{"compound": "Ge1 In4 S3", "space_group": "#139", "system": "hole carriers", "method": "HSE06 + spin-orbit coupling", "900 K Seebeck coefficient when doped to 1e+18 carriers per cubic centimeter [μV/K]": -8, "900 K Seebeck coefficient when doped to 1e+19 carriers per cubic centimeter [μV/K]": -8, "900 K Seebeck coefficient when doped to 1e+20 carriers per cubic centimeter [μV/K]": -8, "900 K Seebeck coefficient when doped to 1e+21 carriers per cubic centimeter [μV/K]": -10}
{"compound": "Al1 La3 O6", "space_group": "#36", "system": "hole carriers", "method": "r²SCAN + spin-orbit coupling", "peak thermoelectric power factor per relaxation time at 300 K [×10¹⁰ W/(m K² s)]": 8.0, "peak thermoelectric power factor per relaxation time at 600 K [×10¹⁰ W/(m K² s)]": 11, "peak thermoelectric power factor per relaxation time at 900 K [×10¹⁰ W/(m K² s)]": 13}